Compound & Symmetry & Functional & Remark & Energy of formation [eV/atom] & expt. \\
\hline
ordered Si$_{0.5}$Sn$_{0.5}$ & P6$_3$mc & PET-MAD-S 1.6 (machine-learned potential) & - & 0.17 & - \\
Li2SiO3 & Cmc21 & DFT (PBEsol) & doubtful: it includes the strain energy of another functional's geometry & -2.61 & formation enthalpy -1648.1 kJ/mol (298 K) \\
In$_2$NP & P3m1 & DFT (PBEsol) & - & 0.03 & - \\
MoCo$_2$B$_4$ & Immm & MACE-MPA-0 (machine-learned potential) & - & -0.41 & - \\